DFT results

We ran DFT-PBEsol on a substitutional Ag impurity at the Ga site in zinc blende gallium(III) arsenide (space group No. 216) (in the q = -2 charge state) and found that its onsite force constant Φ_ii of the silver atom along any direction is 6.7 eV/Å². We ran DFT-PBEsol on a substitutional Ag impurity at the Si site in 3C-silicon carbide (space group No. 216) (neutral defect with 3 unpaired electrons) (remark: from a small supercell, whose images affect the defect strongly) and found that its onsite force constant Φ_ii of the silver atom along any direction is 11.9 eV/Å².